DFT results

ZrSbSe (space group C2/m), substitutional germanium on the antimony site, sublattice concentration 1/10 | DFT (r2SCAN) | mean density of states in a window of roughly ±0.4 eV centred on EF: 0.222 states/eV per atom
LaIrNi₂ (space group R3m) | hybrid DFT (HSE06) | mean density of states in a window of roughly ±0.4 eV centred on EF: 0.432 states/eV per atom
cubic Laves phase TiCr₂, substitutional rhodium on the titanium site, sublattice concentration 1/8 | DFT (r2SCAN) | mean density of states in a window of roughly ±0.4 eV centred on EF: 0.806 states/eV per atom
YCu₂Ga₂ (space group P4/nmm) | DFT (r2SCAN) | mean density of states in a window of roughly ±0.4 eV centred on EF: 0.432 states/eV per atom
MnPt₄Fe₅ (space group P4/m) | DFT (LDA) | mean density of states in a window of roughly ±0.4 eV centred on EF: 1.034 states/eV per atom | spin polarization P close to the Fermi level: -26.29 % | maximum site-projected spin moment: 3.217 μB
Pd₂In₃ (space group P-3m1), substitutional tin on the palladium site, 16.7% Sn doping | hybrid DFT (HSE06) | mean density of states in a window of roughly ±0.4 eV centred on EF: 0.303 states/eV per atom
Zr3SnTe8 (space group P63mc) | DFT (r2SCAN) | mean density of states in a window of roughly ±0.4 eV centred on EF: 0.361 states/eV per atom
D88 Zr₅Si₃ | DFT (LDA) | mean density of states in a window of roughly ±0.4 eV centred on EF: 0.540 states/eV per atom